First-principles data

| crystal | symmetry | functional | result |
|---|---|---|---|
| YMg2Pd | Cmcm | r²SCAN | PDOS(EF) of yttrium 4d orbitals per eV per atom of Y 1.05; PDOS(EF) of palladium 4d orbitals per eV per atom of Pd 0.11 |
| Sr2CaLaIr intermetallic | P4/mmm | r²SCAN | PDOS(EF) of strontium 4d orbitals per eV per atom of Sr 0.53; PDOS(EF) of calcium 3d orbitals per eV per atom of Ca 0.61; PDOS(EF) of lanthanum 5d orbitals per eV per atom of La 0.87; PDOS(EF) of lanthanum 4f orbitals per eV per atom of La 0.041; PDOS(EF) of iridium 5d orbitals per eV per atom of Ir 0.15 |
| Ti8Cu3Zn intermetallic | P4/mmm | r²SCAN | PDOS(EF) of titanium 3d orbitals per eV per atom of Ti 0.54; PDOS(EF) of copper 3d orbitals per eV per atom of Cu 0.068; PDOS(EF) of zinc 3d orbitals per eV per atom of Zn 0.015 |
| Ni7AlSb2P2 | I4/mmm | r²SCAN | PDOS(EF) of nickel 3d orbitals per eV per atom of Ni 0.24; PDOS(EF) of aluminum 3p orbitals per eV per atom of Al 0.091; PDOS(EF) of antimony 5s orbitals per eV per atom of Sb 0.060; PDOS(EF) of antimony 5p orbitals per eV per atom of Sb 0.31; PDOS(EF) of phosphorus 3p orbitals per eV per atom of P 0.22 |
| scandium zirconium carbide (ScZrC) | C2/m | r²SCAN | PDOS(EF) of scandium 3d orbitals per eV per atom of Sc 0.71; PDOS(EF) of zirconium 4d orbitals per eV per atom of Zr 0.99; PDOS(EF) of carbon 2p orbitals per eV per atom of C 0.082 |
| Mn3O13P3 | P21/m | r2SCAN+U | PDOS(EF) of manganese 3d orbitals per eV per atom of Mn 0.17; PDOS(EF) of phosphorus 3p orbitals per eV per atom of P 0.002; PDOS(EF) of oxygen 2p orbitals per eV per atom of O 0.096 |
| hafnium tantalum carbide (HfTaC) | Pnma | r²SCAN | PDOS(EF) of hafnium 5d orbitals per eV per atom of Hf 0.68; PDOS(EF) of tantalum 5d orbitals per eV per atom of Ta 0.50; PDOS(EF) of carbon 2p orbitals per eV per atom of C 0.092 |
| Nb2AuAl intermetallic | P4/mmm | r²SCAN | PDOS(EF) of niobium 4d orbitals per eV per atom of Nb 0.92; PDOS(EF) of gold 5d orbitals per eV per atom of Au 0.17; PDOS(EF) of aluminum 3p orbitals per eV per atom of Al 0.20 |
| Ag9In2Ga intermetallic | P4/mmm | r²SCAN | PDOS(EF) of silver 4d orbitals per eV per atom of Ag 0.053; PDOS(EF) of indium 5s orbitals per eV per atom of In 0.13; PDOS(EF) of indium 5p orbitals per eV per atom of In 0.59; PDOS(EF) of gallium 4s orbitals per eV per atom of Ga 0.11; PDOS(EF) of gallium 4p orbitals per eV per atom of Ga 0.69 |
| Nb6PtAg intermetallic | Pm-3 | r²SCAN | PDOS(EF) of niobium 4d orbitals per eV per atom of Nb 1.29; PDOS(EF) of platinum 5d orbitals per eV per atom of Pt 0.48; PDOS(EF) of silver 4d orbitals per eV per atom of Ag 0.18 |
| AgSn3Se4 | Cmmm | r2SCAN+rVV10 | PDOS(EF) of silver 4d orbitals per eV per atom of Ag 0.16; PDOS(EF) of tin 5s orbitals per eV per atom of Sn 0.26; PDOS(EF) of tin 5p orbitals per eV per atom of Sn 0.13; PDOS(EF) of selenium 4p orbitals per eV per atom of Se 0.43 |
| HfRhPdCu intermetallic | F-43m | r²SCAN | PDOS(EF) of hafnium 5d orbitals per eV per atom of Hf 0.66; PDOS(EF) of rhodium 4d orbitals per eV per atom of Rh 0.37; PDOS(EF) of palladium 4d orbitals per eV per atom of Pd 0.24; PDOS(EF) of copper 3d orbitals per eV per atom of Cu 0.097 |
| FeNi2Ir intermetallic | Pmmn | r²SCAN | PDOS(EF) of iron 3d orbitals per eV per atom of Fe 0.16; PDOS(EF) of nickel 3d orbitals per eV per atom of Ni 0.31; PDOS(EF) of iridium 5d orbitals per eV per atom of Ir 0.41 |
| Fe14ZnGa | Cmmm | r²SCAN | PDOS(EF) of iron 3d orbitals per eV per atom of Fe 0.46; PDOS(EF) of zinc 3d orbitals per eV per atom of Zn 0.013; PDOS(EF) of gallium 4s orbitals per eV per atom of Ga 0.049; PDOS(EF) of gallium 4p orbitals per eV per atom of Ga 0.25 |
| titanium rhodium antimonide (Ti6RhSb2) | P-62m | r²SCAN | PDOS(EF) of titanium 3d orbitals per eV per atom of Ti 0.95; PDOS(EF) of rhodium 4d orbitals per eV per atom of Rh 0.26; PDOS(EF) of antimony 5s orbitals per eV per atom of Sb 0.004; PDOS(EF) of antimony 5p orbitals per eV per atom of Sb 0.040 |
| Mg3Zn7Al2 | R-3m | r²SCAN | PDOS(EF) of zinc 3d orbitals per eV per atom of Zn 0.008; PDOS(EF) of aluminum 3p orbitals per eV per atom of Al 0.24 |